Formula; Symmetry; Theory; Remark; Formation energy referenced to the Fm-3m phases of Mg2C and Be2C [meV per atom]
BeC2Mg3; Pn-3m; r2SCAN+D3(BJ); doubtful: the cell and its end members may not have kept one structure; 236.0